## Ba2RuO2Se2 (C2/m)
r²SCAN results
hole mass along the b-axis: 0.73 m₀
hole eff. mass (11° from c): 7.3 m₀
m$_{h}$* (11° from a*): 19 m₀

## Sr2Ru2Rh3B4 (Fmmm)
r²SCAN results
Bader volume averaged over Sr sites: 16.7 Å^3
Bader volume averaged over Ru sites: 17.1 Å^3
Bader volume averaged over Rh sites: 17.7 Å^3
Bader volume averaged over B sites: 9.4 Å^3

## RhAsS (Pmn21)
r²SCAN results
ΔH$_{f}$: -0.7 eV per atom

## NpNi (Fd-3m)
r²SCAN results
total magnetic moment per atom: 0.0 Bohr magnetons per atom

## Na$_{2}$PbHf$_{3}$O$_{8}$ (R3m)
r²SCAN results
oxygen 2p occupation number per atom: 5.0
barycentre of the filled part of the O 2p band referenced to the valence band edge E$_{v}$: -2.74 eV

## Cs$_{3}$Sm(PO$_{4}$)$_{2}$ (P-3m1)
HSE06 results
remark: 4f levels left out
calculated direct band gap: 6.57 eV

## CsPdGaF$_{6}$ (P312)
r²SCAN results
Bader volume averaged over Cs sites: 37.0 Å^3
Bader volume averaged over Pd sites: 15.9 Å^3
Bader volume averaged over Ga sites: 6.5 Å^3
Bader volume averaged over F sites: 15.6 Å^3

## CaLa3Y3Se8 (R-3m)
r²SCAN+rVV10 results
⟨q$_{Bader}$⟩(Ca): 1.45 e
⟨q$_{Bader}$⟩(La): 1.60 e
⟨q$_{Bader}$⟩(Y): 1.82 e
⟨q$_{Bader}$⟩(Se): -1.46 e

## Ba$_{2}$Mg$_{12}$Ag$_{7}$ (P-6)
r²SCAN results
mean atomic volume: 23 Å^3/atom

## C$_{14}$H$_{18}$Cl$_{2}$N$_{2}$S$_{2}$ (P2$_{1}$/c)
r²SCAN+rVV10 results
effective electron mass in the b direction: 1.4 m₀
electron effective mass along a direction 4° from [100]: 4.4 m₀

## FePt$_{2}$Zr (P4/mmm)
r²SCAN results
zirconium electric field gradient (V$_{zz}$): -1.93 ×10²¹ V/m²
quadrupole asymmetry parameter for zirconium: 0.00
Zr quadrupolar coupling constant C$_{Q}$ (absolute value): 8.23 MHz
highest Zr NQR frequency: 2.47 MHz
iron electric field gradient (V$_{zz}$): 5.98 ×10²¹ V/m²
quadrupole asymmetry parameter for iron: 0.00

## ZrCu5 (F-43m)
r²SCAN results
unscreened Drude plasma frequency ħω_p: 4.07 eV
lowest volume plasmon energy E$_{p}$: 9.99 eV
Q$_{LSP}$ (−ε′/ε″) at 633 nm: 0.16
solar absorptance of an opaque sample: 38 %
T$_{vis}$ of a 10 nm film: 22 %
mean imaginary part of the interband dielectric function from 800 to 2500 nm: 47